First-principles data

L12 YPd3(111) was studied in RPBE (remark: on (111), next to Pd and Y), where its ΔE‡(O2* dissociation, RPBE) equals 0.289 eV and its dissociative chemisorption energy of O2 with fragments on neighbouring sites at the RPBE level equals -3.18 eV.